Calculated properties

* near-interface H interstitial in the nitrided SiO2/4H-SiC(11-20) stack, 6.8 Å into the 4H-SiC from interface 2, bonded to 1 C at charge +1, bonded to 4 Si at charge -1: TASK (remark: one site in one model; a metastable level in HSE06; its depth differs with its charge; the same calculation in HSE06 missed its lab check) thermodynamic transition level ε(0/-1) relative to the 4H-SiC valence band maximum 0.74 eV